First-principles data

compound, space group, case, theory, remark, result, experiment
initially clean AlN(10-10) with 3.2 adsorbed HCl molecules per nm², -, surface area of 0.93 nm² per cell, r2SCAN+rVV10, from a provisional projection, mean H-N ICOHP (added H bonded to 1 N) -8.53 eV; mean H-N bond order ICOBI (added H bonded to 1 N) 0.83, -
gas-phase reaction InCl2(OtBu) → InCl(OtBu) + Cl, -, -, PBE0-D3(BJ), not checked against measurements, bond dissociation enthalpy at 298 K 356.6 kJ/mol; reaction entropy at 298 K and 1 bar 137 J/(mol K), -
wurtzite gallium mononitride, -, "gallium-site gadolinium (GdGa), neutral defects, 1 × 10²⁰ cm⁻³, directionally averaged", HSE06 (partly with r2SCAN force constants) + T-matrix and Boltzmann transport, "the same calculation in r2SCAN missed its lab check; from a small supercell, whose images affect the defect strongly", lattice thermal conductivity at 200 K 133 W/(m K); lattice thermal conductivity at 400 K 80.0 W/(m K); lattice thermal conductivity at 600 K 59.0 W/(m K), -
AlI2* ⟶ AlI* + I* at the Al-terminated (110) facet of γ-phase TiAl, -, -, optB88-vdW//rev-vdW-DF2, the same calculation in rev-vdW-DF2 missed its lab check, activation barrier from the adsorbed reactant 0.21 eV, -
gaseous IrCl3, -, -, PBE0-D3(BJ), -, Ir-Cl distance (centre to ligand) 2.174 Å; intrinsic atomic orbital charge on the central Ir 0.77 e; Bader charge on the central Ir 0.97 e, -
aqueous cleavage of the Si-F bond of Si(OSiH3)2(OH)-F (a cluster model of fluorinated SiO2) by water, -, "neat H₂O, 3 added explicit H₂O, associative route other than the lowest-lying one located", ωB97M-V/SMD//B3LYP-D4, this method missed its lab check, Gibbs energy barrier at 25 °C (largest rise from the reactants or any minimum reached first) 73.4 kJ/mol, -
CH3OH* → CH3* + OH* on Mo(321), -, -, optB88-vdW//rev-vdW-DF2, not checked against measurements, reaction energy (each species adsorbed separately) -2.31 eV, -
monoclinic hafnium(IV) oxide, -, "hafnium-site aluminum (AlHf), charge +1, spin 1, about C1 symmetry, nucleus: O with 3 Hf at 2.03 to 2.18 Å, 2.71 Å from the atom with the most spin", hybrid DFT (HSE06), "a lower, rearranged state exists", principal ¹⁷O hyperfine value (smallest in size) -0.96 MHz; principal ¹⁷O hyperfine value (middle in size) -1.50 MHz; principal ¹⁷O hyperfine value (largest in size) -14.5 MHz; core-polarization part of the isotropic ¹⁷O hyperfine coupling 3.86 MHz, -
"α-quartz SiO2(0001) with 9.7 geminal silanols per nm², after replacing 3.5 OH per nm² by Cl", -, "reaction OH(surface) + HCl(g) → Cl(surface) + H2O(g), surface area of 1.44 nm² per cell", RPBE//r2SCAN+rVV10, not checked against measurements, mean reaction energy (from zero up to this coverage) 0.48 eV; mean reaction energy (from 0.7 per nm² up to this coverage) 0.48 eV, -
diamond cubic Si, Fd-3m, "C on Si's site next to interstitial N, in its lowest form at each charge", hybrid DFT (HSE06), -, "change in formation energy at a hydrostatic volume change of -1.5% (charge -1, Fermi level at the valence band top) -147 meV; change in formation energy at a hydrostatic volume change of +1.5% (charge -1, Fermi level at the valence band top) 138 meV; change in formation energy at -1% strain under uniaxial stress along [110] in the most favourable orientation (charge -1, Fermi level at the valence band top) -197 meV; change in formation energy at +1% strain under uniaxial stress along [110] in the most favourable orientation (charge -1, Fermi level at the valence band top) -53 meV", -
alpha-gallium sesquioxide, -, gallium-site tin (SnGa), HSE06 + a hydrogenic model with r2SCAN's band mass, the host's gap may be too narrow; this method missed its lab check, transition level above valence band (+1/0) 4.62 eV; transition level below conduction band (+1/0) 0.02 eV, "Ga2O3 (β, C2/m): defect level below the conduction band 10 meV (for Sn, donor, activation energy)"
amorphous In-Zn-O with In:Zn = 1:1, -, "O atom (bonded to 3 In at 2.08 to 2.12 Å), sample 1, generated by quenching, no defect introduced", LAK on r2SCAN geometries, such values missed their lab check; a learned potential made the glass, quadrupole coupling C_Q of ¹⁷O 3.87 MHz, -
rhombohedral lead zirconate titanate 50/50, #160, fluorine interstitial (F_i), DD-RSH-CAM, a lower state may be missing; the guest may have taken a host atom's site; this method missed its lab check, transition level above valence band (+1/-1) 1.80 eV; transition level below conduction band (+1/-1) 2.59 eV, -
gas-phase reaction Al(dmap)3 + H2O → Al(OH)(dmap)2 + Hdmap, -, dmap: 1-dimethylamino-2-propoxo, transition-state theory on ωB97M(2)//PBE0-D3(BJ), not checked against measurements; the barrier from the reactants' complex may be much higher, log10 of the rate per molecule in s⁻¹ under 100 Pa of the co-reactant (200 °C) -1.9; log10 of the rate per molecule in s⁻¹ under 100 Pa of the co-reactant (300 °C) -1.4; log10 of the rate per molecule in s⁻¹ under 100 Pa of the co-reactant (400 °C) -0.9, -
"Ru adatom on freestanding pristine 1H-WSe2 monolayer, biaxially stretched by 2%", -, -, rev-vdW-DF2 on r2SCAN+rVV10 geometries, the same calculation in r2SCAN+rVV10 missed its lab check, "binding energy (at its deepest site, against the free atom, positive if bound) 3.03 eV; energy relative to the free atom (at the transition state for passing through) -2.10 eV", -
bare W(110), -, "tetrakis(dimethylamido)hafnium adsorbed on a full inhibitor layer of N,N-dimethylaniline (bound by PhNMe2 → C8H10N* + ½ H2; 2.0 per nm²), 1.48 nm² cell, gas at 10 Pa", transition-state theory on r2SCAN+rVV10, not checked against measurements; with estimated vibrations, "log10 of the equilibrium fractional coverage by the intact molecule, ignoring reactions (250 °C) -7.3", -
cubic cobalt disilicide, #225, "free-standing (111) slab, 1.23 nm thick,, 12 atomic planes, both surfaces ending in Si 0.77 Å above the adjacent Co plane as cut, ordered Cl overlayer adsorbed on the upper surface at 8.2 atoms nm⁻², current in the [10-1] direction at 300 K, from atomic-sphere projections", DFT (r2SCAN), -, "share of the ballistic conductance (layer 6 from the top, Si) 2.2 %; share of the ballistic conductance (layer 7 from the top, Si) 2.4 %; share of the ballistic conductance (layer 8 from the top, Co) 17.7 %; share of the ballistic conductance (layer 9 from the top, Si) 2.9 %; share of the ballistic conductance (layer 10 from the top, Si) 2.9 %; share of the ballistic conductance (layer 11 from the top, Co) 27.2 %", -
gaseous NCl2Br, -, name: bromodichloroamine, B2GP-PLYP-D3(BJ)//ωB97X-D3(BJ), -, vertical ionization energy 10.10 eV, -
polar Pca2₁ phase of HfO2 with 6.25 cat.% Ni and compensating vacancies on 3.12% of O sites, -, "at zero stress, single quasirandom Hf30Ni2O62 supercell without domain walls, tensor axes: 1 long axis, 3 along P (P = 0 in fluorite)", DFT (r2SCAN), not checked against measurements, elastic constant C11 356 GPa; elastic constant C22 384 GPa; elastic constant C33 399 GPa; elastic constant C23 132 GPa; elastic constant C13 110 GPa; elastic constant C12 139 GPa, -
cubic elemental rhodium, #225, "randomly distributed O interstitials, c = 5.8/100 per lattice site, no phonons, direction-averaged", r2SCAN + Kubo-Greenwood on PBEsol geometries, not checked against measurements, residual resistivity 21.9 μΩ cm; residual resistivity per defect concentration 3.8 μΩ cm per % of sites, -
ionizing electron–IrCl2(NH2) collision producing IrCl2 + NH2⁺ + 2e in the gas phase, -, -, CCSD(T)//ωB97X-D3(BJ), not checked against measurements, thermochemical threshold energy at 0 K 13.85 eV, -
amorphous InGaZnO4 network, -, one H2 molecule, rev-vdW-DF2 on r2SCAN+rVV10 geometries, "not checked against measurements; a learned potential made the glass; for the intact gas, which may also react with the glass; in some cells the energy may include a settling of the glass", "solution energy at the lowest site (from the free gas, negative if bound, median over 5 cells) 0.31 eV", -
short-circuited SrRuO3/PbTiO3/SrRuO3 (001) capacitor with a tetragonal P4mm film and SrO-terminated electrodes, -, "13 cation planes thick, ending in TiO2, cubic perovskite SrRuO3 strained to fit the film, abrupt single-domain model, polarity named as it started, planes counted from the interface that the polarization points away from", r2SCAN+rVV10, not checked against measurements; the film lost most of its polarization as it relaxed, out-of-plane polar cation-anion offset in cation plane 13 0.04 Å, -
"hydroxylated monoclinic ZrO2(-111), with 4.5 bridging OH per nm²", -, "reaction O-H* + MoO2Cl2 → O-MoO2Cl* + HCl at a full inhibitor layer of trimethoxy(propyl)silane (bound by Si(nPr)(OMe)3 + H* → SiC5H13O2* + CH4O; 2.3 per nm²), less one molecule per cell,, 1.33 nm² cell, gas at 10 Pa", transition-state theory on rev-vdW-DF2//r2SCAN+rVV10, not checked against measurements; with estimated vibrations, Arrhenius activation energy of desorption of the gaseous product (400 °C) 0.38 eV; log10 of the rate constant of desorption of the gaseous product in s⁻¹ (400 °C) 12.4, -